Computed values

- PbBi2Se4 (C2/m): r2SCAN+rVV10 mean atomic volume 29 Å³ per atom
- Pb4Cd2S3Se3 (C2/m): GGA-PBEsol mean atomic volume 25 Å³ per atom
- intermetallic Y4NiRu3Ga (Cm): r²SCAN mean atomic volume 20 Å³ per atom
- Ta8W (I4/mmm): r2SCAN+SOC mean atomic volume 18 Å³ per atom
- gold oxide (AuO) (P21/c): r2SCAN+D3(BJ) mean atomic volume 14 Å³ per atom
- intermetallic Pt7Sn3 (C2/m): r²SCAN mean atomic volume 17 Å³ per atom
- Nb5Mo4 (I4/mmm): r²SCAN mean atomic volume 17 Å³ per atom
- intermetallic YScCu (I4mm): GGA-PBEsol mean atomic volume 21 Å³ per atom
- Cd4ZnTe5 (Cm): PET-MAD-S 1.6 (machine-learned potential) mean atomic volume 34 Å³ per atom
- VPt8 (I4/mmm): MEAM (force field) mean atomic volume 15 Å³ per atom
- Ga3AlN2P2 (R3m): r²SCAN mean atomic volume 16 Å³ per atom
- AgSi2P3 (Cm): r2SCANh mean atomic volume 19 Å³ per atom